We ran phonons alone in r2SCAN, at 300 K on Cu3Ga [Pm-3m] (spin-orbit: if heavy) and found that its resistivity due to electron-phonon scattering at 300 K is 4.43 uOhm cm and its r2SCAN electron mean free path at 300 K, including any spin-orbit correction is 17.0 nm.

We ran phonons alone in PBEsol, with the spins held in order, at 300 K on Fe8Sn [R-3, #148] and found that its resistivity due to electron-phonon scattering at 300 K is 15.23 uOhm cm and its electron MFP for e-ph scattering ℓ_e-ph(300 K) is 12.4 nm.

When FeNi3 [P63/mmc, #194] is calculated with phonons alone in PBEsol, with the spins held in order, at 300 K, the resistivity due to electron-phonon scattering at 300 K is 2.61 uOhm cm and the electron MFP for e-ph scattering ℓ_e-ph(300 K) is 57.7 nm.

When Ni5ZnAl3Ge [R3m] (spin-orbit: if heavy) is calculated with phonons alone in r2SCAN, at 300 K, the resistivity due to electron-phonon scattering at 300 K is 10.97 uOhm cm and the r2SCAN electron mean free path at 300 K, including any spin-orbit correction is 9.2 nm.

When Ni2FeO4 [Fd-3m, #227] is calculated with phonons alone in PBEsol, with the spins held in order, at 300 K, the resistivity due to electron-phonon scattering at 300 K is 316.43 uOhm cm and the electron MFP for e-ph scattering ℓ_e-ph(300 K) is 0.9 nm.

When MgTiB4 [Pmmm, #47] (spin-orbit: if heavy) is calculated with phonons alone in r2SCAN, at 300 K, the resistivity due to electron-phonon scattering at 300 K is 13.35 uOhm cm and the r2SCAN electron mean free path at 300 K, including any spin-orbit correction is 10.1 nm.

We ran phonons alone in r2SCAN, at 300 K on ScMgB4 [P6/mmm, #191] (spin-orbit: if heavy) and found that its resistivity due to electron-phonon scattering at 300 K is 13.01 uOhm cm and its r2SCAN electron mean free path at 300 K, including any spin-orbit correction is 14.1 nm.

We ran phonons alone in r2SCAN, at 300 K on LiPdBe2 [Fm-3m] (spin-orbit: if heavy) and found that its resistivity due to electron-phonon scattering at 300 K is 10.76 uOhm cm and its r2SCAN electron mean free path at 300 K, including any spin-orbit correction is 6.6 nm.

When Y3Pd7Au2 [P4/mmm, #123] (spin-orbit: if heavy) is calculated with the Boltzmann equation for a metal (on r2SCAN's electron-phonon coupling, with PBEsol's spin-orbit correction), the resistivity due to electron-phonon scattering at 300 K is 4.77 uOhm cm, the electrical resistivity due to phonon scattering at 300 K in the direction of highest conductivity (r²SCAN plus any spin-orbit coupling correction) is 4.69 uOhm cm, the resistivity anisotropy ρ_max/ρ_min (r2SCAN, with any spin-orbit correction) is 1.05, the r2SCAN electron mean free path at 300 K, including any spin-orbit correction is 67.5 nm, the Drude relaxation time at 300 K (r2SCAN, with any spin-orbit correction) is 72.8 fs and the electrical resistivity of a square nanowire 8 nm wide at 300 K (r2SCAN, with any SOC correction) is 19.6 uOhm cm.

We ran the Boltzmann equation for a metal (on r2SCAN's electron-phonon coupling, with PBEsol's spin-orbit correction) on Hf4C3N [Pm-3m] (spin-orbit: if heavy) and found that its resistivity due to electron-phonon scattering at 300 K is 14.72 uOhm cm, its electrical resistivity due to phonon scattering at 300 K in the direction of highest conductivity (r²SCAN plus any spin-orbit coupling correction) is 14.72 uOhm cm, its resistivity anisotropy ρ_max/ρ_min (r2SCAN, with any spin-orbit correction) is 1.00, its r2SCAN electron mean free path at 300 K, including any spin-orbit correction is 12.0 nm, its Drude relaxation time at 300 K (r2SCAN, with any spin-orbit correction) is 13.3 fs and its electrical resistivity of a square nanowire 8 nm wide at 300 K (r2SCAN, with any SOC correction) is 27.2 uOhm cm.